DFT results

When ZrCp(NMe2)3 adsorbed on Si(110), with one H on each top Si atom (coverage 0.80 per nm², intact) is calculated with r2SCAN+rVV10, the shortest non-bonded adsorbate H to surface Si distance is 2.92 Å, the largest change in Zr–C bond distance upon adsorption is -0.048 Å, the largest change in Zr–N bond distance upon adsorption is 0.026 Å and the largest change in C–H bond distance upon adsorption is 0.013 Å.
We ran r²SCAN on Os vacancy migration in hexagonal Os (No. 194) (host-atom diffusion) (remark: not checked against measurements) and found that its migration energy in the (001) plane is 3.22 eV and its upper bound on the migration barrier for three-dimensional diffusion is 3.37 eV.
We ran r²SCAN on germanium-doped wurtzite Al$_{0.67}$Sc$_{0.33}$N (12.5% of the cation sites) with 4.17% compensating cation vacancies (stress-free, Al$_{24}$Sc$_{16}$Ge$_{6}$N$_{48}$ SQS supercell, one configuration) (remark: not checked against measurements) and found that its a-axis lattice parameter is 3.275 Å and its c-axis length is 5.034 Å.
We ran PBE0-D3(BJ)//ωB97X-D3(BJ) on the gas-phase ion-pair formation e⁻ + Ru(Me-amd)(CO)2 → Ru(CO)2⁺ + Me-amd⁻ + e⁻ (Me-amd: N,N'-dimethylacetamidinato) (remark: not checked against measurements) and found that its thermochemical threshold E$_{th}$(0 K) is 9.83 eV.
We ran harmonic transition-state theory on r2SCAN+rVV10//rev-vdW-DF2 on the bond scission of adsorbed AlHF$_{2}$ that gives AlF$_{2}$* and H* on iridium (111) (remark: the same calculation in rev-vdW-DF2 missed its lab check on barriers; no saddle was found on the path) and found that its 300 °C reverse rate constant per site at unit coverages, log10(k/s⁻¹) is 13.0 and its log₁₀ of the surface reaction probability per collision from the gas phase at 300 °C is 0.0.
When the Sr–Pd pair (neutral atoms, isolated) (lowest-lying state found, unrestricted orbitals) is calculated with scalar-relativistic CCSD(T) (remark: less sure, as one determinant describes the pair poorly; unlike r2SCAN's), the number of spin-up minus spin-down electrons with the atoms 0.7 Å apart is 0.00.
When wurtzite GaN with Zn on 25% of the cation sites and Zr on 25% of the cation sites (stress-free, one quasi-random Ga24Zn12Zr12N48 cell) is calculated with GGA-PBEsol (remark: not checked against measurements), the squared thickness-mode coupling factor k_t² is 17.1 %.
When the conversion of adsorbed Ru(CH$_{2}$CHCH$_{2}$)$_{2}$ and adsorbed oxygen into adsorbed Ru(CH$_{2}$CHCH$_{2}$)(CH$_{2}$CCH$_{2}$) and adsorbed OH on Ru(0001) is calculated with harmonic transition-state theory on optB88-vdW//rev-vdW-DF2 (remark: the same calculation in rev-vdW-DF2 missed its lab check on barriers; the barrier may be far too high, as the path may not begin at the reactant's lowest pose), the log10 of the forward rate constant in site⁻¹ s⁻¹ at 200 °C and unit coverages is -5.5, the log10 of the forward rate constant in site⁻¹ s⁻¹ at 300 °C and unit coverages is -2.1, the log10 of the forward rate constant in site⁻¹ s⁻¹ at 400 °C and unit coverages is 0.2 and the 300 °C reverse rate constant per site at unit coverages, log10(k/s⁻¹) is 0.6.
When Ge-doped polar orthorhombic Hf$_{0.5}$Zr$_{0.5}$O$_{2}$ (Pca2₁) with Ge on 3.12% of cation sites (stress-free, Zr$_{16}$Hf$_{15}$GeO$_{64}$ SQS supercell, one configuration) is calculated with LDA, the mean static relative permittivity at constant strain is 23.0, the static dielectric constant for E ∥ a (long axis), clamped cell is 19.9, the strain-clamped static dielectric constant ε$_{bb}$ is 25.2 and the clamped static relative permittivity along the polar axis c is 23.8.
When a vacancy of N in beta-Si3N4 (P63/m) (on the N site with 3 Si neighbours at a mean 1.74 Å, net spin 1 μB at charge -2 and 0 μB at charge -3) is calculated with HSE06 + one-dimensional multiphonon theory (remark: the repulsion is overstated; such values missed their lab check badly, and real capture can be far faster), the direct nonradiative multiphonon electron capture cross section at T = 300 K, initial charge state -2 is 8.7e-22 cm², the direct nonradiative multiphonon electron capture cross section at T = 150 K, initial charge state -2 is 1.7e-23 cm², the direct nonradiative multiphonon electron capture cross section at T = 450 K, initial charge state -2 is 6.3e-21 cm², the direct multiphonon electron capture coefficient at 300 K for the defect in charge state -2 is 1.2e-14 cm³/s and the activation energy of the electron capture cross-section near 300 K, charge state -2 is 0.14 eV.
We ran rev-vdW-DF2 on substitutional defect Nb_Mo in an unsupported 2H-MoSe$_{2}$ sheet one monolayer thick (remark: a lower bound, as the guest's own compounds aren't counted; not checked against measurements) and found that its ΔE$_{f}$, neutral charge state, Mo-rich, Nb supplied by bcc Nb is -0.37 eV and its ΔE$_{f}$, neutral charge state, Se-rich, Nb supplied by bcc Nb is -2.21 eV.
We ran r²SCAN on a Ga atom (bonded to 4 O; 3.31 Å from the defect) at an O vacancy holding one H (charge +1; as H on metal; the missing O was bonded to 1 In and 3 Zn; nearest metals In at 2.0 Å, Zn at 2.1 Å, Zn at 2.2 Å, Zn at 2.7 Å and Zn at 3.2 Å) in amorphous multicomponent oxide with In, Ga and Zn cations in a mole ratio of 3:1:1 (remark: such values missed their lab check; a learned potential made the glass) and found that its gallium-71 quadrupolar coupling C_Q is -23.6 MHz and its asymmetry parameter of the nuclear quadrupole interaction is 0.89.
When SiMe3(OH) adsorbed on TiN(111), with a full layer of NH in the places of the next N (coverage 1.08 per nm², intact) is calculated with rev-vdW-DF2 (remark: not checked against measurements; an idealized termination), the adsorption energy (negative if bound) is -0.55 eV.
When the gas-phase reaction Fe(CO)4(NCMe) → Fe(CO)3(NCMe) + CO (NCMe: acetonitrile) is calculated with a collision-limit estimate on PBE0-D3(BJ) (remark: not checked against measurements; a ground state's spin is unsure), the log10 of an upper bound on the high-pressure rate constant in s⁻¹ at 200 °C is 7.4, the log10 of an upper bound on the high-pressure rate constant in s⁻¹ at 300 °C is 9.5 and the log10 of an upper bound on the high-pressure rate constant in s⁻¹ at 400 °C is 11.0.
When an O atom (bonded to 1 In, 1 Ga and 2 Zn; 2.68 Å from the defect) at interstitial H (charge -1; as a hydroxyl; nearest metals In at 2.5 Å, Zn at 2.5 Å, In at 2.8 Å, Ga at 2.9 Å and In at 3.0 Å) in underdense amorphous InGaZnO$_{4}$ of density 4.75 g/cm³ is calculated with r²SCAN (remark: such values missed their lab check; a learned potential made the glass; metals trap two of the electrons, and in HSE06 such forms are almost never as stable as charge +1), the ¹⁷O NMR quadrupolar coupling parameter C_Q is 3.26 MHz and the asymmetry parameter of the nuclear quadrupole interaction is 0.67.
When Pt-site Mg at the (111) ISF in cubic Pt (No. 225) is calculated with r²SCAN, the Bader charge of Mg at the site nearest the fault plane is 1.66 e, the nearest-neighbour distance of Mg at the site closest to the fault plane is 2.769 Å, the net atomic charge of Mg from Bader analysis, far from the fault is 1.66 e, the Mg nearest-neighbour distance far from the fault plane is 2.761 Å and the ΔV$_{rel}$ at a site remote from the fault plane is -0.6 Å3.